HSE06 ΔSCF on r²SCAN+rVV10 geometries predicts that an O atom (in C8H18HfO2; bonded to C and Hf, and to Hf of the surface) of the adsorbed product of the step O-H* + O-Hf(OtBu)3* → (O)2Hf(OtBu)2* + tBuOH (earlier: Hf(OtBu)4 binds at O-H and loses OtBu as tBuOH) on monoclinic HfO<sub>2</sub>(-111) hydroxylated to 2.3 bridged and 2.3 terminal OH groups/nm² (adsorption density 0.76 nm⁻²) (remark: its lab check passed, but had no case like this; the product may have lower forms) has an O 1s binding energy (referenced to the vacuum level of the adsorbate-free surface, calibrated to one measured line) of 535.97 eV and a ΔBE(O 1s) vs. the substrate peak of 0.77 eV.
r²SCAN ΔSCF on r²SCAN+rVV10 geometries gives an O atom (in C5CrO5; bonded to C; accepting an H bond from O; one of 4 alike) of the adsorbed product of the step Cr(CO)6 → Cr(CO)5* + CO on α-cristobalite SiO2(101) with 4.9 single silanols per nm² (coverage 0.61 per nm²) (remark: its lab check passed, but had no case like this; the product may have lower forms) an O 1s binding energy (referenced to the vacuum level of the adsorbate-free surface, calibrated to one measured line) of 538.83 eV, a ΔBE(O 1s) vs. the substrate peak of 0.86 eV, an initial-state contribution to the O 1s core-level shift relative to the substrate peak of 1.56 eV and a relaxation contribution to the O 1s chemical shift with respect to the substrate peak of -0.70 eV.